| Compound | Space group | System | Theory | Remark | Enthalpy relative to the P42/mnm structure [meV/atom] |
|---|---|---|---|---|---|
| CSe2 | P42/mnm | at 4 GPa, started as P41212 | SCAN | doubtful: it includes the strain energy of another functional's geometry | -1.22 |
| cubic CO2 | Fm-3m | at 4 GPa | r2SCAN | doubtful: it includes the strain energy of another functional's geometry | 3628 |
| CS2 | Cmce | at 2 GPa | RPA@r2SCAN | - | -18.64 |
| CTe2 | Pbcn | at 2 GPa | SCAN | doubtful: it includes the strain energy of another functional's geometry | -43.17 |